Computed values

α-Ga2O3 (R-3c), interstitial Si, charge +4 | DFT (r2SCAN) | on-site force constant of Si along the softest direction: 27.3 eV/Å² | on-site force constant of Si along the intermediate principal axis: 27.3 eV/Å² | on-site force constant of Si along the stiffest direction: 39.7 eV/Å²